Simulation summary

Calculations on rock-salt titanium carbide (Fm$\bar{3}$m) with HSE06 yield a formation energy of -1.0 eV/atom. Experimentally, it has a formation enthalpy of -183.8 kJ/mol (NaCl type).

With rVV10, we obtain for perovskite KMgF3 (Pm-3m) a B$_{0}$ of 74 GPa. In experiments on it, the bulk modulus is 75 GPa (cubic perovskite, adiabatic).

Calculations on alpha-quartz germanium dioxide with SCAN yield a formation energy of -1.7 eV/atom. Measurements on GeO2 (P3121) find a formation enthalpy of -132.58 kcal/mol (hexagonal, 298 K, fluorine bomb calorimetry).

Calculations on hcp thulium with r2SCAN yield a unit-cell edge length a of 3.530 Å and a length of lattice vector c of 5.675 Å. When it is measured, a = 3.537, c = 5.562 Å (hcp, 293 K).